We ran ωB97M-V//ωB97X-D3(BJ) on the gas-phase dissociative ionization e⁻ + Ru(vtms)(CO)3 → Ru(CO)3 + SiMe3(vinyl)⁺ + 2 e⁻ (vtms: vinyltrimethylsilane) (remark: not checked against measurements) and found that its thermochemical threshold energy at 0 K is 10.82 eV. We ran HISS on interstitial N2 in amorphous In-Zn-O (In:Zn = 1:3) (mean over near-void sites) (remark: a learned potential made the glass; not checked against measurements; a lower hop is often missed; one hop doesn't show how mobile it is; the sites that gave a value needn't be typical) and found that its lowest single-hop barrier (charge 0, N2 moves to another place) is 1.55 eV. We ran RPBE//rev-vdW-DF2 on *Ti(CH3)2 → *Ti(CH2)(CH3) + *H on the Si/Ti-terminated Ti5Si3(0001) facet (remark: the program warned about an electronic state) and found that its activation barrier from the adsorbed reactant is 0.81 eV. We ran HSE06 on P on Si's site next to a vacancy of Si in α-quartz SiO2 (space group P3221) (net spin 2 μB at charge +1 and 1 μB at charge 0) (remark: one vibration describes it poorly; such barriers missed their lab check, and real ones can be far lower) and found that its Marcus capture barrier (electron capture at charge +1) is 0.28 eV, its classical capture barrier from the configuration-coordinate curves (hole capture at charge 0) is 0.03 eV and its Marcus capture barrier (hole capture at charge 0) is 0.06 eV. We ran r2SCAN+rVV10 on Sr (single atom) / free-standing pristine 1L GaSe (remark: this method missed its lab check) and found that its binding energy (at its deepest site, against the free atom, positive if bound) is 1.74 eV, its energy relative to the free atom (at the transition state for passing through) is 0.37 eV, its energy relative to bulk Sr (at its deepest site) is 0.24 eV and its energy relative to bulk Sr (at the transition state for passing through) is 2.35 eV. We ran HSE06-D3(BJ)//r2SCAN+rVV10 on the reaction N-Zr(NMe2)3* + NH3 + NH3 → N-Zr(NH2)(NMe2)2* + HNMe2 + NH3 (co-reactant's ligand exchange; following N-H* + Zr(NMe2)4 → N-Zr(NMe2)3* + HNMe2; the grafted Zr is bonded to one NH and one NH2 of the surface) on NH2/NH-terminated β-Si3N4(0001) (6.0 and 6.0 nm⁻², respectively) (A_cell = 1.50 nm²) (remark: r2SCAN+rVV10 missed its lab check on barriers) and found that its activation barrier (from the adsorbed state) is 1.02 eV, its transition-state energy (relative to the separated reactants) is 0.06 eV, its reverse barrier (from the adsorbed products) is 0.73 eV and its overall barrier (largest rise from any state to a later one, desorption included) is 1.12 eV. When the reaction SiH2I2* → SiH2I* + I* on Si-terminated TaSi2(10-12) precovered with 7.9 CH3 per nm² (slab cell with a surface area of 1.53 nm²) is calculated with harmonic transition-state theory on rev-vdW-DF2 (remark: this method missed its lab check on clean surfaces' barriers; the surface itself rearranges; an adsorbed state may be short-lived; it may split as it lands; the layer has a lower arrangement that the search missed; a lower path, on which other bonds change too, may exist; the barrier may be too low, as DFT didn't follow the whole path), the log10 of the forward rate constant in s⁻¹ (200 °C) is -8.9, the log10 of the forward rate constant in s⁻¹ (300 °C) is -5.2 and the log10 of the forward rate constant in s⁻¹ (400 °C) is -2.6. When a calcium dopant on an antimony site in rhombohedral antimony tritelluride (space group R-3m) (μi = μi(pure element) for every species) is calculated with r2SCAN+rVV10 with HSE06 band edges (remark: an unsure finite-size correction; not checked against measurements), the formation energy with Fermi level in mid gap is -3.35 eV and the most stable charge with Fermi level in mid gap is -1 e.